DFT results

ordered KAlSe0.5S1.5 in P1, triclinic by PET-OMat-S (machine-learned potential) → formation energy -1.26 eV per atom
MgPbSnS3 in P3m1, trigonal by SCAN+rVV10 (remark: doubtful: it includes the strain energy of another functional's geometry) → formation energy -0.86 eV per atom
Li2CuPS4 in Aem2 by PET-OMat-S+D3(BJ) (machine-learned potential) → formation energy -0.82 eV per atom
ordered Ba0.5Sr0.5HBr2 in Pm, monoclinic by r²SCAN → formation energy -1.94 eV per atom
ordered In0.8Al0.2P0.6Sb0.4 in I-4m2, tetragonal by r²SCAN+D3(BJ)-ATM → formation energy -0.28 eV per atom
ordered YSc1.5Ga0.5N3 in C2/m, monoclinic by r²SCAN → formation energy -1.68 eV per atom
BaY4In5 in P4/mmm by r²SCAN → formation energy -0.60 eV per atom
B5N4P in I-4, tetragonal by LDA (remark: doubtful: it includes the strain energy of another functional's geometry) → formation energy -1.01 eV per atom
Y3MnAl3Si2 in P-62m, hexagonal by GGA-PBEsol (remark: not the ground state) → formation energy -0.64 eV per atom
Au12In3Sb in Fmm2, orthorhombic by r²SCAN → formation energy -0.08 eV per atom
Nb2Mo2O11 in R-3m, rhombohedral, two-dimensional crystal, number of layers: 1 by optB86b-vdW (remark: doubtful: it includes the strain energy of another functional's geometry) → formation energy -2.31 eV per atom
Ru9Ir7 in P3m1, trigonal by HSE → formation energy 0.00 eV per atom
La3Ni2N3P2 in I4/mmm by WC (remark: doubtful: it includes the strain energy of another functional's geometry) → formation energy -1.42 eV per atom
Ti2SnS2SeTe3 in P1 by HSE06+D3(BJ) (remark: doubtful: it includes the strain energy of another functional's geometry) → formation energy -0.78 eV per atom
W2CoNi in C2/m, monoclinic by HSE (remark: doubtful: it includes the strain energy of another functional's geometry) → formation energy 0.64 eV per atom
ordered CuAl0.5Ga0.5Se0.5Te1.5 in Cm, monoclinic by PBEsol+D3(BJ) (remark: doubtful: it includes the strain energy of another functional's geometry) → formation energy -0.21 eV per atom
ordered Cs0.25K0.75Au in Im-3m, cubic by MS2 → formation energy -0.04 eV per atom
VPt4Pd2 in C2/m by r²SCAN+SOC (remark: doubtful: it includes the strain energy of another functional's geometry) → formation energy -0.26 eV per atom
LaIrRhO6 in P312, trigonal by MACE-MPA-0 (machine-learned potential) (remark: not the ground state) → formation energy -1.69 eV per atom
VSn in I4/mmm by GGA-PBEsol → formation energy -0.08 eV per atom
MgHf2C in R-3m, rhombohedral by r²SCAN → formation energy -0.58 eV per atom
Sc6Sb3AsSe2 in C2/m, monoclinic by vdW-DF-cx (remark: doubtful: it includes the strain energy of another functional's geometry) → formation energy -1.35 eV per atom
Sr2CdSb2 in Cmc21 by HSE → formation energy -0.98 eV per atom
ordered AgAl0.25In0.25Ga0.5S2 in C2/m, monoclinic by r²SCAN → formation energy -0.58 eV per atom
InAlGa4PAs5 in Cm, monoclinic by r²SCAN → formation energy -0.47 eV per atom
ordered La4AlSbSe0.5S1.5 in C2/m, monoclinic by HSE → formation energy -1.55 eV per atom
ordered GeSe0.125S0.375Te0.5, two-dimensional crystal by r²SCAN (remark: doubtful: it includes the strain energy of another functional's geometry) → formation energy -0.01 eV per atom
AuGa5Te8 in P-42m, tetragonal by LDA (remark: doubtful: it includes the strain energy of another functional's geometry) → formation energy -0.20 eV per atom
W2Rh9Zn in P4/mmm, tetragonal by optB86b-vdW → formation energy -0.25 eV per atom
MgNi2Ga in P4/mmm by r²SCAN+rVV10 → formation energy -0.28 eV per atom
Sc6TeS4 in C2/m, monoclinic by r²SCAN → formation energy -1.77 eV per atom
ordered Ba1.5Ca0.5AuO2Cl in Pm, monoclinic by SevenNet-0 (machine-learned potential) → formation energy -2.12 eV per atom